First-principles data

- tetragonal Sr2HfSnO6 (I4/m), (100) surface, slab thickness = 8.5 Å: r²SCAN ionization potential 6.2 eV
- monoclinic ZnSeF (C2), (100) surface, slab thickness = 17.0 Å: HSEsol ionization potential 6.3 eV